Computed values

crystal, symmetry, system, method, result
Ir2BC3, Fmm2, -, HSE12s, density of states within about 0.4 eV of the Fermi level 0.105 states/eV per atom
CuPbSiP3, Cm, with the lattice vectors of CuGeSiP3, PBEsol, density of states within about 0.4 eV of the Fermi level 0.235 states/eV per atom
Cr-Rh-Pb compound CrRh2Pb, I4/mmm, ε_biax = +2% in the (001) plane, revTPSS, "density of states within about 0.4 eV of the Fermi level 0.598 states/eV per atom; largest spin moment on one atom 3.029 μB; energy relative to the unstrained cell 7.621 meV/atom; mean in-plane stress, positive in tension 3.595 GPa"
Ta4V2MnFe, P4/mmm, -, r2SCAN, density of states within about 0.4 eV of the Fermi level 0.777 states/eV per atom; spin polarisation near the Fermi level 4.78 %; largest spin moment on one atom 1.308 μB
niobium molybdenum oxide (Nb2MoO6), P-31m, "ordered, space group P-31m, 67% unlike pairs", r2SCAN, density of states within about 0.4 eV of the Fermi level 0.696 states/eV per atom
ordered CuSn1.5Ge0.5Te3, C2/m, -, PBEsol, density of states within about 0.4 eV of the Fermi level 0.356 states/eV per atom
strontium tantalum titanium oxide (Sr3Ta2TiO9), P-3m1, -, rev-vdW-DF2, density of states within about 0.4 eV of the Fermi level 0.231 states/eV per atom
hafnium cobalt silicide (HfCoSi), Pnma, ε_biax = -1% in the (010) plane, PBEsol, "density of states within about 0.4 eV of the Fermi level 0.686 states/eV per atom; energy relative to the unstrained cell 2.966 meV/atom; mean in-plane stress, positive in tension -3.330 GPa"